With r2SCAN+rVV10, we obtain for the Mo(110) surface carrying 3.6 adsorbed sulfur atoms per nm², with no termination before adsorption (0.84 nm² slab cell) (remark: from a provisional projection) a S-Mo ICOHP (avg.), added S attached to 4 Mo of -2.53 eV and an ICOBI_avg (S–Mo) for added S with 4 S–Mo bonds of 0.42.